First-principles data

Compound & Space group & System & Functional & Remark & Result \\
\hline
Pb$_3$SSe$_2$ & C2/m, #12 & - & PET-OMat-S (machine-learned potential) & - & shear modulus (Hill average) 23.81 GPa; Young's modulus (Hill average) 61.19 GPa; Poisson's ratio (Hill average) 0.285; longitudinal speed of sound in a polycrystal 3.200 km/s; transverse speed of sound in a polycrystal 1.754 km/s; elastic Debye temperature 189.4 K \\
LaAuO$_2$ & R-3m, #166 & +1.5% biaxial strain in the (0001) plane & BLYP & without LO-TO splitting & highest zone-center phonon 568 cm⁻¹ \\
Zn$_3$HgW$_2$O$_8$ & P1, #1 & - & MACE-MPA-0+D3(BJ) (machine-learned potential) & - & elastic Debye temperature 287.0 K \\
TiRuGe & P-6m2, #187 & - & DFT-PBEsol & - & formation energy -0.53 eV per atom \\
SrZn$_2$AlSi & Imm2, #44 & - & DFT-r2SCAN & - & formation energy -0.36 eV per atom \\
YCdCu & I4mm, #107 & - & DFT-r2SCAN & - & resistivity from phonons at 300 K (in the basal plane) 28.08 μΩ cm; resistivity from phonons at 300 K (along c) 40.04 μΩ cm; electron-phonon coupling constant λ 0.759; electrons' mean free path at 300 K 5.006 nm \\
CoPt$_2$Al$_4$ & R-3m, #166 & +2.4% biaxial strain in the (0001) plane, other dimensions held & DFT (LDA) & - & theoretical band gap 0.00 eV \\
YAlN$_2$ & P2/m, #10 & - & DFT-r2SCAN & - & formation energy -1.40 eV per atom \\
InSe & C2/m, #12 & - & r²SCAN+D3(BJ) & - & lowest optical phonon at the zone centre (negative if imaginary) 38.42 cm⁻¹ \\
CaAl$_2$Ge$_2$O$_8$ & P-3, #147 & - & mTASK & - & electron effective mass 0.54 electron masses \\
PbBrI & R-3m, #166 & at 1 GPa & HSE06+D3 & without LO-TO splitting & highest zone-center phonon 138 cm⁻¹ \\
Cd3Zn3S5Se & P3m1 & - & DFT-PBEsol & - & formation energy -0.69 eV per atom \\